Calculated properties

cleavage of the Sn–O bond of SnF3–OSi(OH)3, a molecular model of tin silicate, by HF together with H3O⁺ in water, 3 extra explicit H2O, [preassociated etchant] = 1 M, via initial coordination of the entering group to the metal by ωB97M-V/SMD//B3LYP-D4 (remark: this method missed its lab check; in ωB97M-V/SMD it lies below a neighboring minimum, so is no barrier from that side; includes the metal's uptake of water; the metal may hold too few waters; forms with a further bridge, which can be much lower, were left out) → Gibbs energy ΔG of transition state 2 (transfer of hydrogen) relative to the infinitely separated reactants at 25 °C -101.5 kJ mol⁻¹
the reaction Si2H6* → SiH3SiH2* + H* on Co/Si-terminated CoSi(100) precovered with 8.5 Cl per nm², 1.17 nm² cell by harmonic transition-state theory on rev-vdW-DF2 (remark: this method missed its lab check on clean surfaces' barriers; the layer rearranges into a higher form than its reference, and a lower one may exist) → log10 of the reactive uptake coefficient at 300 °C, excluding site blocking by the layer -11.1
O diffusion along the Σ13 (510)[001] symmetric tilt grain boundary in fcc Cu by RPBE (remark: the same calculation in r2SCAN missed its lab check) → energy of substitutional O relative to the lowest-energy O configuration there 0.16 eV, relative energy of interstitial O, referenced to the most stable O state there 0.00 eV
a-In–Ga–Zn–O with cation ratio In:Ga:Zn = 2:1:1, O atom (bonded to 1 In, 2 Ga and 1 Zn at 1.89 to 2.36 Å), quenched structure 8, no defects by r2SCAN (remark: such values missed their lab check; a learned potential made the glass) → ¹⁷O QCC (C_Q) -3.48 MHz, quadrupolar asymmetry 0.58
H in-diffusion at Si-terminated ZrSi2(021), axes c < a < b, the most weakly bound atom of an adsorbed layer of 9.8 H atoms/nm² (6 per cell), with the others left on the surface, from its most stable site up to 2.58 Å deep to that 2.58 to 5.16 Å deep, no tunneling by r2SCAN+rVV10 + harmonic transition-state theory on rescaled rev-vdW-DF2 geometries and vibrations (remark: not checked against measurements) → log₁₀[k(200 °C)/s⁻¹] 9.2, log₁₀[k(300 °C)/s⁻¹] 9.9, log₁₀[k(400 °C)/s⁻¹] 10.4
hexagonal lanthana (P-3m1), vacancy-F pair (V_O–F_O), lowest-energy configuration for each charge state by DD-r2SCAN (remark: the spin is unsure; not checked against measurements) → Ω_rel for q = -3 with E_F at the valence-band maximum 12.9 Å³, defect relaxation volume in charge state -3 at E_F = E_CBM 11.5 Å³
gaseous CuCl(PMe3), name: chloro(trimethylphosphine)copper by binary-encounter-Bethe (BEB) theory on G0W0 levels//ωB97X-D3(BJ) (remark: not checked against measurements) → total electron impact ionisation cross-section at 10 eV 0.263 Å², total electron impact ionisation cross-section at 12 eV 1.18 Å², total electron impact ionisation cross-section at 15 eV 2.94 Å², total electron impact ionisation cross-section at 20 eV 6.87 Å², total electron impact ionisation cross-section at 30 eV 12.9 Å², total electron impact ionisation cross-section at 50 eV 18.1 Å²
near-interface Si_C centre for SiO2 on the polar faces of 4H-SiC, interface model 3, 0.5 Å into the 4H-SiC from interface 2, the C face, (000-1), of 4H-SiC against SiO2, at a site bonded to 4 Si, Fermi level at the VBM of 4H-SiC, against Si and graphite by HISS (remark: one site in one model; includes a wider rearrangement of the stack; not converged with the cell's size; not checked against measurements) → formation energy (q = +1) 2.59 eV, formation energy (q = 0) 3.39 eV
extra Cs atom in porous OSG (SiCOH) with CH3:Si = 2:3, charge state q = +1, lowest-energy site per supercell, averaged over supercells by r2SCAN (remark: this method missed its lab check; the glass is a bond-switching model) → shortest Cs–X distance (X = any atom) 3.11 Å
amorphous ZrO2 between TiN(001) electrodes with 5.2 more O per nm², Zr atom (bonded to 6 O at 2.08 to 2.25 Å and 1 N at 2.72 Å; 1.9 Å from the defect's centre; 2.7 Å into the amorphous ZrO2 from the electrode's outer plane) at an O vacancy (2.0 Å into the amorphous ZrO2 from the electrode's outer plane) in a stack by r2SCAN ΔSCF (remark: atoms' shifts narrowly missed their lab check; one small model of the interface; includes a wider rearrangement of the stack; atoms move off their sites; the defect has rebonded away from its first site; a final state screened by an electron from the metal, up to 1 eV under the poorly screened one; without the defect, a final state screened by an electron from the metal, up to 1 eV under the poorly screened one) → ΔE_B(Zr 3d) relative to the same atom in the defect-free system 0.07 eV
amorphous Ga2O3, O atom (neighbours Ga at 1.83 Å (which has 4 O), Ga at 1.94 Å (5 O), Ga at 2.09 Å (5 O); 1.63 Å from the defect) at an O vacancy (charge +2; the missing O was bonded to 3 Ga; nearest metals Ga at 1.9 Å, Ga at 1.9 Å, Ga at 2.0 Å, Ga at 3.1 Å and Ga at 3.2 Å), 1 eV broadening, energy scale calibrated to ZnO's measured peak by LAK with a full core hole on r2SCAN geometries (remark: such values missed their lab check; a learned potential made the glass) → rising-edge energy at 0.25 Mb in the O K-edge absorption spectrum 532.92 eV, spectral centroid E_c of the oxygen K-edge absorption in the range 528 to 548 eV 538.59 eV, 1st peak energy in O K-XANES (of 3 peaks) 534.6 eV, O K-edge absorption peak energy (2nd of 3 peaks) 537.1 eV, O K-edge absorption peak energy (3rd of 3 peaks) 544.1 eV
zinc-blende CdTe (F-43m), vacancy of Te next to interstitial H, charge +1, C2v symmetry, local vibrational mode: the 2nd highest of 3, a bend or wag of H across its bonds to Cd and Cd by r2SCAN → harmonic vibrational wavenumber 660 1/cm, harmonic vibrational frequency (64-site supercell, single k-point) 664 1/cm, harmonic LVM frequency ω after D-for-H substitution at the defect 469 1/cm
bare Cu2O(111), O atom (in C2F3O2; bonded to C; accepting an H bond from O) of reacted CF3COOH (split into C2F3O2 (on Cu) and H (on O)), coverage 0.81 per nm² by r2SCAN+rVV10 (remark: another termination may be more stable; the surface is metastable, as it has a lower form; includes a rearrangement of the slab; other products may be lower) → bonded O–C distance 1.24 Å, H···A hydrogen-bond length (accepted from O) 1.45 Å, height above the topmost non-hydrogen atom of the adsorbate-free surface 2.1 Å
GaMe3 adsorbed on α-cristobalite SiO2(101) with 4.9 OCH3 per nm², undissociated, 0.61 molecules/nm² by r2SCAN+rVV10 (remark: at best metastable, as a reacted form is lower in r2SCAN+rVV10) → shortest Ga-O bond length between adsorbate and surface 2.24 Å, largest change in gallium-carbon bond length on adsorption 0.021 Å
thermal ALD of CuAl2 on Al-terminated θ-CuAl2(001) from Cu(hfac)(cod), then Al(CH3CH(CH2)CH3)3, doses: 10 Pa for 2 s then 100 Pa for 10 s, with 5 s purges, cod: 1,5-cyclooctadiene, hfac: hexafluoroacetylacetonate by a mean-field microkinetic model on r2SCAN+rVV10//rev-vdW-DF2 (worse than guessing on published processes) (remark: this model missed its lab check; the precursor already loosens a ligand as it lands; the model has no sink for the precursor's carbon, so any that stays limits growth; saturation is unsure, as dense layers rebuild the surface; no growth of CuAl2, with solid C favoured; that may be false, as this functional puts deposition too far uphill; the co-reactant alone keeps depositing its own metal) → net GPC (Al, 200 °C) 0.00 atoms/nm², net GPC (Cu, 200 °C) 0.00 atoms/nm², net GPC (Al, 300 °C) 0.00 atoms/nm², net GPC (Cu, 300 °C) 0.00 atoms/nm², net GPC (Al, 400 °C) 0.74 atoms/nm², net GPC (Cu, 400 °C) 0.025 atoms/nm²
Zn_Hf near the a-HfO2/a-InGaZnO4 interface, at a depth of 0.5 Å in amorphous HfO2 from interface 2, 8-fold coordinated by O by TASK (remark: one site in one model; includes a wider rearrangement of the stack; involves a charge at which the stack's own anions bond to each other; not converged with the cell's size; the same calculation in HSE06 missed its lab check) → effective Hubbard correlation energy U of the defect at charge +1 0.23 eV, effective Hubbard correlation energy U of the defect at charge 0 0.35 eV
P42/nmc-phase HfO2 whose cation sites are 3.12% La and whose anion sites are 1.56% H, zero stress, one Hf31LaO63H special quasirandom structure (SQS) by r2SCAN+rVV10 (remark: not checked against measurements; the tetragonal cell is distorted, and is tetragonal only on average; the cell is held, and may deform if free) → mean electronic dielectric constant 4.76
a Si dangling bond (backed by two Si and one O) with added F near the interface of HfSiO4 on Si(001), 0.7 Å into the Si from interface 1, the upper (001) face of Si against HfSiO4 by HSE06 (remark: one site in one model; shallow levels aren't counted; a lower structure may be missing) → single stable charge state over the full range of E_F in the Si gap 0.00 e
FeF3(01-12) at its fivefold site, reaction Fe* + 3 F* + 2 HCl(g) → Fe vacancy + FeFCl2(g) + 2 HF(g) at a top Fe atom (originally bonded to 5 F), 1.33 nm² cell by HSE06-D3(BJ)//r2SCAN+rVV10 (remark: r2SCAN+rVV10 missed its lab check on which materials etch) → net reaction energy per atom removed 3.69 eV
zinc-blende GaAs (F-43m), Cr on Ga's site, charge 0, spin 3/2, about C3v symmetry, nucleus: Cr with 4 As at 2.46 to 2.47 Å, part of the defect and with the most spin by PBEsol on HSE06 geometries → ∫(ρ↑ − ρ↓) dV over the atom's Voronoi cell 3.245 electrons
InAlP2 (P-4m2) doped with magnesium to 6.8×10²⁰ cm⁻³ (6.25% of the indium sites), ordered alloy supercell, periodic charge-neutral doping, pristine r2SCAN lattice constants, SOC not included by r2SCAN (remark: not checked against measurements) → ΔE_V on doping (host-core aligned) 0.038 eV, unfolded spectral weight of the valence band maximum 98 %, Mg share of the VB edge 0.4 %, doping-induced conduction band edge shift (aligned at the host cores) 0.057 eV, unfolded spectral weight of the conduction band minimum 99 %, Mg share of the CB edge 0.5 %
rutile germania (P42/mnm), As-on-Ge substitution, charge 0, spin 1/2, about D2h symmetry, nucleus: Ge with 6 O at 1.88 to 1.91 Å, 3.45 Å from the atom with the most spin, mean of 4 alike by HSE06 (remark: this charge is never the stable one) → e²qQ/h of ⁷³Ge 16.8 MHz, η_EFG 0.55, ∫(ρ↑ − ρ↓) dV over the atom's Voronoi cell 0.005 electrons, s-orbital spin population in the atom's PAW sphere 0.004 electrons, PAW-sphere p spin population of the atom 0.001 electrons, d-orbital spin population in the atom's PAW sphere 0.001 electrons
InP (F-43m) with Al on 6.25% of the In sites (1.2×10²¹ cm⁻³), periodic array of neutral dopants, at the undoped r2SCAN+rVV10 lattice, no spin-orbit coupling by r2SCAN (remark: not checked against measurements) → ΔE_V on doping (host-core aligned) -0.045 eV, unfolded spectral weight of the valence band maximum 97 %, Al share of the VB edge 0.6 %, doping-induced conduction band edge shift (aligned at the host cores) 0.019 eV, unfolded spectral weight of the conduction band minimum 100 %, Al share of the CB edge 1.5 %
reactant complex of the gas-phase protolysis Ni(dmap)2 + CH3OH → Ni(CH3O)(dmap) + Hdmap, singlet; Hdmap: 1-dimethylamino-2-propanol, dmap: 1-dimethylamino-2-propoxide by ωB97X-D3(BJ) → length of the Ni–O bond that is cleaved in the reaction 1.86 Å, Ni-O Mayer bond order (bond broken by the reaction) 1.12, length of the H–O bond that is cleaved in the reaction 0.99 Å, H-O Mayer bond order (bond broken by the reaction) 0.90, r(Ni–O) for the bond made in the reaction 3.53 Å, Ni-O MBO (bond formed on reaction) 0.00
amorphous-phase AlOF, ligand transfer F* + AlCl2(CH3) → Cl* + AlFCl(CH3), which hands Cl to a top Al atom (originally bonded to 4 F and 2 O), simulation cell with a 1.39 nm² cross-section parallel to the surface by transition-state theory on ωB97M-V//r2SCAN+rVV10 (remark: r2SCAN+rVV10 missed its lab check on barriers; a lower path may exist; one site of one small amorphous model; the barrier may be largely the molecule's release from another site; the products lie above the transition state; the starting site has a lower form) → common logarithm of the elementary-step rate constant in s⁻¹ at 150 °C, referenced to the adsorbed state -4.3, common logarithm of the elementary-step rate constant in s⁻¹ at 250 °C, referenced to the adsorbed state -1.3, common logarithm of the elementary-step rate constant in s⁻¹ at 350 °C, referenced to the adsorbed state 0.7
amorphous Si3N4 with 4.3 × 10¹⁴ F/cm² and 4.3 × 10¹⁴ NH/cm², etch step H(g) → H (on the site's neighbour N), with none of the surface's bonds parted (the first reaction of H• near the Si-N back bond (to *NH) of (*N)2(*NH)SiF), near the site: one N that starts bonded to H at 1.01, Si at 1.69 and Si at 1.71 Å, 1.16 nm² cell by HSE06-D3(BJ)//r2SCAN+rVV10 with a CCSD(T) cluster correction (remark: this method missed its lab check on barriers; another bond may react more easily; its edge-sharing tetrahedra may be unusually reactive; one patch of a glass that a learned potential made; one site of one small amorphous model; semilocal DFT tends to lower or remove radicals' barriers; the surface is metastable, as it has a lower form) → energy barrier from the adsorbed reactants to the transition state 1.00 eV, E(TS) − E(separated reactants) 0.99 eV, overall barrier height (largest energy of any state relative to any preceding state) 1.00 eV
S on O's site near the interface of amorphous Al2O3 on monolayer MoS2, 3.6 Å into the amorphous Al2O3 from interface 1, at a site bonded to 3 Al by r2SCAN+rVV10 (remark: one site in one model; includes a wider rearrangement of the stack; not converged with the cell's size; the same calculation in HSE06 missed its lab check) → thermodynamic charge transition level ε(+2/0) relative to the valence band maximum of monolayer MoS2 0.49 eV
amorphous In-Zn mixed oxide with a molar In-to-Zn ratio of 1:2, O atom (of those within 4 Å) whose 1s level changes most at an O vacancy (charge 0) by LAK with a full core hole on r2SCAN geometries (remark: such values missed their lab check; a learned potential made the glass; some sites may ionize in a larger cell; some sites aren't minima in HSE06; some sites include a lasting rearrangement of the glass) → centre of gravity of the oxygen K-edge absorption spectrum in the range 528–548 eV (broadened by 1 eV, calibrated to the experimental ZnO peak), mean for the 3 sites with 1 In and 2 Zn nearest neighbours 538.47 eV, centre of gravity of the oxygen K-edge absorption spectrum in the range 528–548 eV (broadened by 1 eV, calibrated to the experimental ZnO peak), mean for the 9 sites with 1 In and 3 Zn nearest neighbours 538.47 eV, average defect-induced shift in the oxygen K-edge absorption onset over 26 sites, each referenced to the same atom without the defect -0.28 eV, shift of the O K-edge absorption threshold with respect to the same atom in the absence of the defect, minimum across 26 sites -0.76 eV, edge-onset shift ΔE in the O K-edge absorption spectrum versus the same atom in the defect-free host, highest of 26 sites 0.41 eV, 1σ scatter of the energy shift of the O K-edge XAS onset over 26 sites 0.26 eV
monoclinic hafnia (P21/c), Si-Lu pair (Si_Hf–Lu_Hf), charge 0, spin 1/2, about C1 symmetry, nucleus: Hf with 7 O at 2.05 to 2.23 Å, 2.16 Å from the atom with the most spin by DD-PBE0 on HSE06 geometries (remark: a lower, rearranged state exists) → ∫(ρ↑ − ρ↓) dV over the atom's Voronoi cell -0.004 electrons
diamond cubic silicon (Fd-3m), Na-Au pair (Na_i–Au_Si), net spin moment: 1 μB for charge +1, 0 μB for charge 0 by DD-r2SCAN + one-dimensional multiphonon theory with HSE06 coupling (remark: the spin is unsure; from an extrapolated curve; such values missed their lab check badly, and real capture can be far faster) → direct multiphonon-emission cross section for valence-band hole capture at 300 K, q = 0 5e-15 cm²
CoCl2(10-14) with one added CoCl2 unit, reaction Co(NMe2)* + Cl* → CoCl(NMe2)(g) at the added Co atom (originally bonded to 4 Cl), 1.49 nm² cell by RPBE//r2SCAN+rVV10 (remark: not checked against measurements; its electronic state is in doubt) → energy change on desorption of the etch product 0.55 eV
cubic molybdenum (Mo) (Im-3m), pair of substitutional ruthenium (replacing molybdenum) and interstitial nitrogen atoms, supercell of 108 sites, pair distance 4.84 Å, 1 shared host neighbour, N with 6 neighbouring Mo by RPBE on rescaled r2SCAN geometries (remark: not checked against measurements; the interaction reaches far, so further shells and periodic images may matter) → binding energy of the complex (positive if association is favoured) 0.178 eV